First-principles data

| compound | space group | system | theory | result |
|---|---|---|---|---|
| Au5MnNi6 | #25 | - | PBEsol | cell volume per atom 13.5 Å³ per atom |
| Al2NbTi | #119 | gallium atom occupying an aluminum lattice site (Ga_Al) (site 1 of 2), 1 in 18 | r2SCAN | unit cell dimension a 3.867 Å; length of lattice vector c 8.788 Å; doped-site bond distance d_avg, averaged over the 12 nearest neighbours 2.862 Å; relative variation of the volume per atom -0.132 % |